Simulation summary

According to HSE06, a Zr atom (bonded to 7 O at 2.09 to 2.64 Å and 1 H at 2.15 Å; bonded to the added H; 3.6 Å into the orthorhombic Hf0.5Zr0.5O2 from the interface) at interstitial H (charge -1; 4.1 Å into the orthorhombic Hf0.5Zr0.5O2 from the interface) in a stack of o-phase Hf0.5Zr0.5O2(100) on an amorphous SiO2 layer (remark: one small model of the interface; the alloy is an ordered stand-in) has a q_Zr (IAO, ground state) of 1.60 e. At the HSE06 level, a Zr atom (bonded to 7 O at 2.01 to 2.40 Å; 3.0 Å into the amorphous ZrO2 from the interface) in a stack of amorphous ZrO2 on amorphous SiO2 (remark: one small model of the interface) shows a q_Zr (IAO, ground state) of 1.54 e.